First-principles data

crystal & symmetry & case & functional & V/N [Å3/atom] \\
\hline
Ba3Y2P4 & Cmcm & - & DFT (r2SCAN) & 31.7 \\
YScMnNiIr & Pbcm & - & DFT (r2SCAN) & 18.4 \\
monoclinic BaCaPd$_{2}$O$_{5}$ & #11 & - & DFT (r2SCAN) & 13.5 \\
BiPtAlSe4 & C2/m & - & r²SCAN+rVV10 & 22.3 \\
Y2ZrGeSe6 & C2/m & - & r²SCAN+rVV10 & 26.7 \\
monoclinic PtSi$_{2}$P$_{4}$ & #12 & no spin & r²SCAN+rVV10 & 19.0 \\
Ba3RuO5 & P21/m & - & DFT (r2SCAN) & 16.9 \\
trigonal PdCuC & #147 & - & DFT (r2SCAN) & 12.0 \\